{"compound": "TiCuAl2", "space_group": "P4/mmm", "method": "phonons alone in r2SCAN, at 300 K", "r2SCAN electron mean free path at 300 K [nm]": 13.2}
{"compound": "CaCuGa", "space_group": "Imm2, no. 44", "method": "phonons alone in r2SCAN, at 300 K", "r2SCAN electron mean free path at 300 K [nm]": 8.6}
{"compound": "Ti2ReIr", "space_group": "Fm-3m, no. 225", "method": "phonons alone in r2SCAN, at 300 K", "r2SCAN electron mean free path at 300 K [nm]": 47.4}
{"compound": "L12 TiZn3", "method": "phonons alone in r2SCAN, at 300 K", "r2SCAN electron mean free path at 300 K [nm]": 5.2}
{"compound": "LaNiAs", "space_group": "P-6m2, no. 187", "method": "phonons alone in r2SCAN, at 300 K", "r2SCAN electron mean free path at 300 K [nm]": 7.3}
{"compound": "AcPdAu", "space_group": "P63/mmc", "method": "phonons alone in r2SCAN, at 300 K", "r2SCAN electron mean free path at 300 K [nm]": 6.5}
{"compound": "YNb7Zn2", "space_group": "P4/mmm", "method": "phonons alone in r2SCAN, at 300 K", "r2SCAN electron mean free path at 300 K [nm]": 1.5}
{"compound": "MgPd3H", "space_group": "Pm-3m, no. 221", "method": "phonons alone in r2SCAN, at 300 K", "r2SCAN electron mean free path at 300 K [nm]": 4.4}
{"compound": "KPdPb", "space_group": "P2_1/m, no. 11", "method": "phonons alone in r2SCAN, at 300 K", "r2SCAN electron mean free path at 300 K [nm]": 6.3}
{"compound": "Li3Pd2Pt", "space_group": "R-3c, no. 167", "method": "phonons alone in r2SCAN, at 300 K", "r2SCAN electron mean free path at 300 K [nm]": 26.3}
{"compound": "Sc2HgH2", "space_group": "I4/mmm, no. 139", "method": "phonons alone in r2SCAN, at 300 K", "r2SCAN electron mean free path at 300 K [nm]": 6.5}
{"compound": "LaInSn2", "space_group": "P4/mmm", "method": "phonons alone in r2SCAN, at 300 K", "r2SCAN electron mean free path at 300 K [nm]": 7.2}
{"compound": "ThTe", "space_group": "Pm-3m", "method": "phonons alone in r2SCAN, at 300 K", "r2SCAN electron mean free path at 300 K [nm]": 25.9}
{"compound": "LiMg2Ag", "space_group": "Fm-3m", "method": "phonons alone in r2SCAN, at 300 K", "r2SCAN electron mean free path at 300 K [nm]": 21.3}
{"compound": "ThNiAl", "space_group": "P-62m, no. 189", "method": "phonons alone in r2SCAN, at 300 K", "r2SCAN electron mean free path at 300 K [nm]": 6.9}
{"compound": "CaLuPd2", "space_group": "Fm-3m", "method": "phonons alone in r2SCAN, at 300 K", "r2SCAN electron mean free path at 300 K [nm]": 15.6}
{"compound": "Li2PdSi", "space_group": "F-43m", "method": "phonons alone in r2SCAN, at 300 K", "r2SCAN electron mean free path at 300 K [nm]": 9.1}
{"compound": "PtCd4", "space_group": "Im-3m", "method": "phonons alone in r2SCAN, at 300 K", "r2SCAN electron mean free path at 300 K [nm]": 18.8}
{"compound": "NiPtInSb", "space_group": "P3m1, no. 156", "method": "phonons alone in r2SCAN, at 300 K", "r2SCAN electron mean free path at 300 K [nm]": 11.2}
{"compound": "TiTaS2", "space_group": "P-6m2, no. 187", "method": "phonons alone in r2SCAN, at 300 K", "r2SCAN electron mean free path at 300 K [nm]": 6.4}
{"compound": "MgPd2Ag", "space_group": "Fm-3m, no. 225", "method": "phonons alone in r2SCAN, at 300 K", "r2SCAN electron mean free path at 300 K [nm]": 47.0}
{"compound": "ordered Mg1.5Hg0.5Rh", "space_group": "P4/mmm, no. 123", "method": "phonons alone in r2SCAN, at 300 K", "r2SCAN electron mean free path at 300 K [nm]": 22.1}
{"compound": "Pt2BeZn", "space_group": "P4/mmm", "method": "phonons alone in r2SCAN, at 300 K", "r2SCAN electron mean free path at 300 K [nm]": 29.0}
{"compound": "Sc2TcAg2", "space_group": "I4/mmm", "method": "phonons alone in r2SCAN, at 300 K", "r2SCAN electron mean free path at 300 K [nm]": 6.9}
{"compound": "Mg2RhPd", "space_group": "Fm-3m, no. 225", "method": "phonons alone in r2SCAN, at 300 K", "r2SCAN electron mean free path at 300 K [nm]": 39.5}
{"compound": "NbW", "space_group": "Cmmm, no. 65", "method": "phonons alone in r2SCAN, at 300 K", "r2SCAN electron mean free path at 300 K [nm]": 8.4}
{"compound": "ScMgIr2", "space_group": "Fm-3m, no. 225", "method": "phonons alone in r2SCAN, at 300 K", "r2SCAN electron mean free path at 300 K [nm]": 24.9}
{"compound": "SrNiSi", "space_group": "P4/nmm", "method": "phonons alone in r2SCAN, at 300 K", "r2SCAN electron mean free path at 300 K [nm]": 7.7}
{"compound": "Li4TaB4", "space_group": "P-3m1, no. 164", "method": "phonons alone in r2SCAN, at 300 K", "r2SCAN electron mean free path at 300 K [nm]": 13.9}
{"compound": "Na3BaSrN", "space_group": "P3m1, no. 156", "method": "phonons alone in r2SCAN, at 300 K", "r2SCAN electron mean free path at 300 K [nm]": 22.1}
{"compound": "ThRh2B2", "space_group": "I4/mmm", "method": "phonons alone in r2SCAN, at 300 K", "r2SCAN electron mean free path at 300 K [nm]": 10.9}
{"compound": "Au3Cd", "space_group": "P6_3/mmc, no. 194", "method": "phonons alone in r2SCAN, at 300 K", "r2SCAN electron mean free path at 300 K [nm]": 16.3}